Computed values

Crystal; System; Functional; Remark; Result
a-SiO2 surface, OH coverage 4.1 nm⁻²; reaction O-H* + SiMe3(NEt2) → O-SiMe3* + HNEt2 (first ligand exchange), 1.45 nm² simulation cell; r2SCAN+rVV10; "one patch of a glass that a learned potential made; the reference surface relaxed to a lower form; the saddle covers only a later part of the step"; "zero-point contribution to the forward activation energy, from the start of the path 0.01 eV; zero-point energy correction to the transition-state energy relative to the separated reactants 0.05 eV"
H-terminated Si(110) (one H per surface Si atom); etch step Cl2(g) → Cl (on a further Si) + Cl (on the site's own Si and its neighbour H), with the surface's Si-H (the named bond) parted (the first reaction of Cl2 near the Si-H end group's bond of (*Si)(*SiH)2SiH), lateral cell size: 1.25 nm²; r2SCAN+rVV10; -; "ZPE(TS) − ZPE(adsorbed reactant) -0.04 eV; ZPE correction to the transition-state energy relative to the separated reactants -0.04 eV; ZPE correction to the reactant adsorption energy 0 eV; ΔZPE of reaction, from isolated reactants to product 0.01 eV"